## reaction (CH3)2NNH2* → CH3N(CH2)NH2* + H* on Ru(0001) precovered with 1.3 hfac per nm², 1.59 nm² cell, hfac: hexafluoroacetylacetonate
harmonic transition-state theory on rev-vdW-DF2 results
remark: this method missed its lab check on clean surfaces' barriers; any barrier to entering the layer is left out; may be too fast, as any rise to the separated fragments isn't counted
log10 of the reaction probability per collision from the gas (300 °C, if the layer doesn't block it): 0.0

## bare GaN(10-10), reaction H2S → SH* + H* (dissociative adsorption), 0.99 nm² cell
HSE06-D3(BJ)//r2SCAN+rVV10 results
remark: not checked against measurements
reaction energy (from the separated reactants to the product): -2.98 eV

## rutile (TiO2), Mn_Ti, charge 0, spin 3/2, about D2h symmetry, nucleus: O with 1 Mn at 1.93 Å and 2 Ti at 1.94 to 1.99 Å, 1.93 Å from the atom with the most spin, mean of 2 alike
HSE06 hybrid DFT results
principal ¹⁷O hyperfine value (smallest in size): -0.26 MHz
principal ¹⁷O hyperfine value (middle in size): 1.36 MHz
principal ¹⁷O hyperfine value (largest in size): 7.83 MHz
core-polarization part of the isotropic ¹⁷O hyperfine coupling: -0.78 MHz

## NH4⁺-assisted Si–Ge cleavage by aqueous HF2⁻ in the SiH(OH)2-GeH3 model of SiGe, 3 further explicit waters, etchant at 1 mol/L, its parts already together, associative path
LC-ωPBE-D3(BJ)/SMD//B3LYP-D4 results
remark: this method missed its lab check; ωB97M-V's barriers for Ge and SiGe are far above those from measured etch rates
Gibbs energy barrier at 25 °C (largest rise from the reactants or any minimum reached first): 67.1 kJ/mol
log10 of the Eyring rate per bond in s⁻¹ (25 °C, 1 mol/L of preassociated etchant): 1.0

## Ti2AlC (P63/mmc), bound P–vacancy pair, with the vacancy on the Al site,, P next to 6 Ti and 6 Al
r2SCAN meta-GGA results
shortest P-Ti distance: 2.81 Å
shortest P-Al distance: 3.18 Å
distance of P from the nearest ideal Al site (a vacated one): 0.00 Å

## pristine (100) facet of MgO, one impact of a neutral 35 eV Ar atom, incident along the normal, aimed at a point 0.1 Å from the highest atom, which is O, on a line that passes 0.09 Å from O at the top and 0.10 Å from Mg 2.1 Å below the top, slab at 0 K, at the moment of the greatest force on the projectile
RPBE on r2SCAN geometries results
remark: not checked against measurements; one trajectory, not a mean
potential energy (relative to the slab at rest and the projectile far away): 12.72 eV

## C (Fd-3m), Mo_C, in its lowest form at each charge
DD-r2SCAN results
relaxation volume (charge -1, Fermi level at the valence band top): 14.5 Å³
relaxation volume (charge -1, Fermi level at the conduction band bottom): 13.6 Å³
slope of the formation energy with tensile biaxial strain in the (001) plane (charge -1, Fermi level at the valence band top, minimum over orientations): -785 meV/%
slope of the formation energy with tensile biaxial strain in the (001) plane (charge -1, Fermi level at the valence band top, maximum over orientations): -697 meV/%
slope of the formation energy with tensile strain under uniaxial stress along [110] (charge -1, Fermi level at the valence band top, minimum over orientations): -388 meV/%
slope of the formation energy with tensile strain under uniaxial stress along [110] (charge -1, Fermi level at the valence band top, maximum over orientations): -345 meV/%

## TiSi (Pnma), vacancy-mediated vanadium diffusion, on Ti's site, paired with a vacancy of Ti, axes b < c < a
PBEsol on r2SCAN geometries results
remark: not checked against measurements
solute-vacancy binding energy (positive if they attract): 0.17 eV

## α-cristobalite SiO2(101) with 4.9 single silanols per nm², band of the Si-O stretch of OH bonded to Si (mixed with the motion of the slab's own bonds; the higher in wavenumber of 2 such; 2 modes per cell) at the reacting site before the step O-HfCl3* + N2H4 → O-HfCl2(NHNH2)* + HCl (earlier: HfCl4 binds at O-H and loses Cl as HCl), 1.6 nm² cell
r2SCAN+rVV10 results
remark: such values missed their lab check in r2SCAN+rVV10
harmonic wavenumber of the band's lowest mode: 967 cm-1
harmonic wavenumber of the band's highest mode: 988 cm-1
harmonic wavenumber (as seen by a field normal to the surface): 973 cm-1
harmonic wavenumber (as seen by a field parallel to the surface): 984 cm-1

## A-type La2O3, Si_La-N_O complex, charge 0, at a 4-fold site of O, C1 but nearly Cs symmetry, local vibrational mode: the highest of 5, mainly a stretch of Si-N
PBEsol at r2SCAN's lattice results
remark: its lab check passed, but had no case like this
harmonic wavenumber: 845 cm-1

## Al3Hf (I4/mmm), free-standing [110] NW (diameter 0.56 nm), D022 structure, 8 atoms per repeat, as Al6Hf2, 300 K, current along the wire
PBEsol + non-self-consistent spin-orbit coupling on rescaled r2SCAN geometries results
remark: not checked against measurements; partly reconstructed from the ideal cut; functionals differ widely on its moments
ballistic conductance: 3.03 G₀
ballistic conductance per cross-sectional area: 0.960 ×10¹⁵ S/m²
ratio to the bulk's ballistic conductance per area: 2.10
ratio to the bulk's conductivity (at the same constant relaxation time): 1.81

## PH3/monoclinic ZrO2(001) adsorption system, bare surface, coverage 0.93 per nm², intact
r2SCAN+rVV10 results
remark: the surface is metastable, as it has a lower form
net Bader charge on the adsorbate: 0.07 e
vacuum level shift on adsorption: -0.62 eV

## β-Si3N4(0001) with NH2 and NH coverages of 6.0 and 6.0 nm⁻², band of the symmetric Si-N stretch of NH bonded to two Si (mixed with the symmetric Si-C stretch of CH3 bonded to Si; rock of CH3 bonded to Si; one mode per cell) at the reacting site after the step N-H* + SiMe2(NMe2)2 → N-SiMe2(NMe2)* + HNMe2, 1.5 nm² cell
DFT (PBEsol) results
remark: not checked against measurements; the product may have lower forms; less sure, as it couples to atoms that were held
infrared intensity (per cell, field normal to the surface): 1.1 km/mol

## theta-Al2O3, N_O, on the O site with 4 Al neighbours at a mean 1.93 Å, net spin 1 μB at charge 0 and 0 μB at charge -1, in a metastable form at charge 0
DD-r2SCAN results
mass-weighted displacement ΔQ between the charge states (0/-1): 1.89 amu^½ Å
largest displacement of an atom between the charge states (0/-1): 0.20 Å

## β-Ga2O3 (C2/m), Mo on Ga's site, on the Ga site with 6 O neighbours at a mean 2.00 Å, net spin 2 μB at charge +1 and 3 μB at charge 0
DD-r2SCAN results
remark: the host also self-traps holes; such values missed their lab check
vertical emission energy if radiative (hole capture at charge 0): 2.59 eV
vertical photoionization energy (hole release from charge +1): 4.70 eV

## an extra Ag atom in amorphous Si4O5N2, mean over cells' lowest sites
DD-PBE0 on r2SCAN geometries results
remark: not checked against measurements; a learned potential made the glass; charge or spin leaves the guest in some cells
transition level above valence band (+2/+1): 0.78 eV
transition level above valence band (+1/0): 4.28 eV
transition level above valence band (0/-1): 4.68 eV

## gaseous Hf(NCO), name: (isocyanato)hafnium
G0W0@ωB97X-D3(BJ)//ωB97X-D3(BJ) results
remark: not checked against measurements
binding energy of occupied level 1 (counted from the highest, with levels of like energy grouped): 6.7 eV
binding energy of occupied level 2 (counted from the highest, with levels of like energy grouped): 7.0 eV
binding energy of occupied level 3 (counted from the highest, with levels of like energy grouped): 7.6 eV
binding energy of occupied level 4 (counted from the highest, with levels of like energy grouped): 11.4 eV
binding energy of occupied level 5 (counted from the highest, with levels of like energy grouped): 15.9 eV
binding energy of occupied level 6 (counted from the highest, with levels of like energy grouped): 16.4 eV

## WC (P-6m2), Sn migration by the vacancy mechanism, on W's site, paired with a vacancy of W
PBEsol on r2SCAN geometries results
remark: not checked against measurements; activation energies built on it missed their lab check
migration barrier (within the (001) plane): 4.21 eV
upper bound on the migration barrier (in all three dimensions): 4.24 eV
top of the highest hop in which the guest moves (above the lowest guest-vacancy pair): 1.41 eV

## gaseous MoFCl4, name: tetrachlorofluoromolybdenum
binary-encounter-Bethe (BEB) theory on G0W0 levels//ωB97X-D3(BJ) results
remark: not checked against measurements
total electron-impact ionization cross section at 10 eV: 0.0100 Å²
total electron-impact ionization cross section at 12 eV: 0.266 Å²
total electron-impact ionization cross section at 15 eV: 2.38 Å²
total electron-impact ionization cross section at 20 eV: 6.94 Å²
total electron-impact ionization cross section at 30 eV: 13.1 Å²
total electron-impact ionization cross section at 50 eV: 18.0 Å²

## Al(CH3)F2(ads) → AlF2(ads) + CH3(ads) on Ni2Al3(10-11) with Al termination
rev-vdW-DF2 results
remark: this method puts whole depositions too far uphill
reaction energy (each species adsorbed separately): 0.39 eV

## In-Ga-Zn oxide (amorphous, 3:2:1 metal atomic ratio), 12 O atoms (those within 4 Å of the defect) at an O vacancy holding one H (charge -1; as H on metal; the missing O was bonded to 1 In, 2 Ga and 1 Zn; nearest metals Ga at 1.8 Å, Ga at 2.2 Å, In at 2.5 Å, Ga at 3.0 Å and Zn at 3.2 Å)
r2SCAN meta-GGA results
remark: not checked against measurements; a learned potential made the glass; it may ionize in a larger cell; metals trap two of the electrons, and in HSE06 such forms are almost never as stable as charge +1; includes a lasting rearrangement of the glass; without the cell's charged background, about 0.2 eV higher per unit of positive charge
mean initial-state O 1s binding-energy shift (relative to the same atoms without the defect): -0.07 eV

## H-doped Mo(110) (one substitutional dopant, site 4.4 Å below the surface), H sits at the side of the vacancy, whose formation is included
RPBE on rescaled rev-vdW-DF2 geometries results
remark: the same calculation in rev-vdW-DF2 missed its lab check on pure metals
substitution energy (H taken from gaseous ½ H2, Mo returned to solid Mo): 2.53 eV

## second intermediate in the aqueous cleavage of the In-O bond of In(OH)2(H2O)-OZn(OH)(H2O)2 (a cluster model of an oxide of In, Ga, Zn or Sn, such as IGZO or ITO) by F⁻, 3 further explicit waters, etchant at 1 mol/L, a path on which the metal first binds the new group; at this point: with the bond whole and a new group other than water on the metal
ωB97M-V/SMD//B3LYP-D4 results
In-O Wiberg bond order (bond to the leaving group): 0.18
intrinsic atomic orbital charge on the central In: 1.55 e
intrinsic atomic orbital charge on the leaving O: -0.81 e
In-F Wiberg bond order (new bond): 0.40

## H-terminated Ge(001)-(2×1), reaction SiH3CH3(g) + H* → SiH2CH3* + H2(g) (exchange with a surface group; the two bonds swap partners) at a surface Ge atom, 2.56 nm² cell
ωB97M-V//r2SCAN+rVV10 results
remark: not checked against measurements
activation barrier (from the adsorbed state): 2.66 eV
transition-state energy (relative to the separated reactants): 2.32 eV
reverse barrier (from the adsorbed products): 2.64 eV
overall barrier (largest rise from any state to a later one, desorption included): 2.66 eV